DFT results

When the aqueous oxidation of the SiF-Si back bond at a corner site of an H-capped Si10 cluster modelling silicon (111), by H2O2 with HCl (3 extra explicit H2O, preassociated etchant at 1 mol/L, multistep oxidation) is calculated with LC-ωPBE-D3(BJ)/SMD//B3LYP-D4 (remark: this method missed its lab check; the change with temperature is unreliable), the lg(k/s⁻¹) per bond from Eyring theory at 80 °C and c(preassociated etchant) = 1 mol/L is -6.1.

We ran r²SCAN-D4/SMD//B3LYP-D4 on OH⁻ attack on a Si(OSiH3)(OH)2-OSiH3 cluster representing SiO2 with Si–O bond rupture in aqueous medium (cluster-continuum, 1 added explicit waters, etchant at 1 M, addition–elimination via an adduct) (remark: this method missed its lab check; the change with temperature is unreliable; with so few waters the barrier may be far off) and found that its per-bond log10 TST rate (rate in s⁻¹) for 1 M etchant at T = 80 °C is 4.9.

We ran ωB97M-V/C-PCM//B3LYP-D4 on the aqueous cleavage of the Ga-O bond of Ga(OH)2(H2O)-OZn(OH)(H2O)2 (a cluster model of an oxide of In, Ga, Zn or Sn, such as IGZO or ITO) by oxalic acid (3 further explicit waters, etchant at 1 mol/L, a path on which the metal first binds the new group) (remark: this method missed its lab check; the change with temperature is unreliable; the metal has fewer neighbors than in many solids, so may react far more easily than its film; the metal may hold too few waters; ωB97M-V's barriers on metals are below measured ones; forms with a further bridge, which can be much lower, were left out) and found that its per-bond log10 TST rate (rate in s⁻¹) for 1 M etchant at T = 80 °C is 3.8.

We ran PBE0-D3(BJ)/SMD//B3LYP-D4 on the aqueous cleavage of the Si-O bond of Si(OH)3-OPO(OH)2 (a cluster model of phosphosilicate glass) by HF2⁻ with NH4⁺ (microsolvated by 3 additional H2O, c(preassociated etchant) = 1 mol/L, associative path) (remark: this method missed its lab check; the change with temperature is unreliable) and found that its lg(k/s⁻¹) per bond from Eyring theory at 80 °C and c(preassociated etchant) = 1 mol/L is 7.0.